First-principles data

compound, symmetry, theory, Δ_SC [meV], λ_L [nm], superconducting coherence length [nm], γ (with electron-phonon mass enhancement) [mJ/(K² mol of formula units)], D(E_F) including both spins [per eV per atom], plasma frequency [eV]
trigonal OTi6, "P-31m, #162", r²SCAN, 0.067, 89, 570, 14, 0.61, 2.6